Simulation summary

| formula | functional | lowest q = 0 optical phonon frequency ν_opt (minus sign if imaginary) [cm-1] | mean phonon thermal conductivity κph at a temperature of 300 K [W/mK] | κ_lat ⊥ c at room temperature [W/mK] | c-axis κ_lat at room temperature [W/mK] | isotopically pure lattice thermal conductivity κ_pure at room temperature, averaged over x, y and z [W/mK] |
|---|---|---|---|---|---|---|
| tetragonal ZrOS | GGA-PBEsol | 168.9 | 18.90 | 21.38 | 13.93 | 19.54 |